Simulation summary

cryolite-type Na3ScCl6, Ti_Sc defect, 1 in 4
functional: r2SCANh
calculated widest gap near the Fermi level: 2.175 eV
calculated gap between filled and empty levels: 2.168 eV
net spin moment of the cell: 1 μB
largest spin moment on one atom: 0.902 μB

stishovite (SiO2), (100) surface, 6.4 Å film
functional: HSE06@PBE
ionization energy: 10.09 eV
observed: SiO2 (amorphous): ionisation energy 9.4 eV

BiSbTe3 (space group C2/m), 2D sheet, 1 layer
functional: r2SCAN+rVV10
calculated band gap: 1.07 eV

PdCu3 (space group P4/mmm), V_Pd^{×} defect, under -2% of biaxial strain in the (001) plane, 32-atom cell, Pd-rich
functional: r2SCAN+rVV10
remark: doubtful: it includes the strain energy of another functional's geometry
formation energy: 1.76 eV

W2Mo3 (space group C2/m), (100) surface, 6.4 Å film
functional: DFT (PBEsol)
density of states within about 0.2 eV of the Fermi level: 1.044 states/eV per atom

NbWS3Te (space group P3m1), P_S defect (site 2 of 3), 1 in 12
functional: DFT (PBE)
remark: doubtful
density of states within about 0.4 eV of the Fermi level: 0.506 states/eV per atom

MgCr2O4 (space group Fd-3m), Mg_Cr^{×} defect, 28-atom cell
functional: DFT (r2SCAN)
remark: not the ground state
mean outward shift of the defect site's first shell of neighbours: 0.066 Å
largest shift of a host atom: 0.084 Å

alpha-AgF2 (space group Pbca), sheet, 1 layer
functional: DFT (r2SCAN)
density of states within about 0.2 eV of the Fermi level: 0.788 states/eV per atom

MoFe2B4 (space group Immm), (001) surface, 12.5 Å film
functional: DFT (PBEsol)
mean distance to the nearest neighbour: 1.935 Å
distance between the film's outermost nuclei: 10.81 Å
shortest distance between two atoms: 1.779 Å

Hg2TeSe (space group P-4m2), Hg_Se^{×} defect, 32-atom cell, from the pure elements
functional: DFT (r2SCAN)
formation energy: 1.92 eV

In3AsSb2 (space group Imm2), (010) surface, 20.3 Å film
functional: DFT (PBE)
ionization energy: 4.52 eV

Rb4IrAuC4 (space group P-3m1), (11-20) surface, 8.3 Å film
functional: DFT (PBE)
mean distance to the nearest neighbour: 2.116 Å
distance between the film's outermost nuclei: 5.685 Å
shortest distance between two atoms: 1.278 Å

Al4As3P (space group P-43m), Ni_Al defect, 1 in 16
functional: DFT (r2SCAN)
substitution energy: 2.41 eV

BSbO4 (space group I4_1/amd), (110) surface, 4.4 Å film
functional: DFT (LDA)
calculated band gap: 1.51 eV

AlN, (10-10) surface, 5.4 Å film
functional: HSE06+D3(BJ)
ionization energy: 6.52 eV
observed: AlN (P63mc): ionisation energy 9.5 eV (air-exposed epitaxial film, unchanged after sputter and anneal, synchrotron ARUPS)

Mn2FeNi (space group P4mm)
functional: DFT (PBEsol)
remark: doubtful
formation energy: 0.00 eV/atom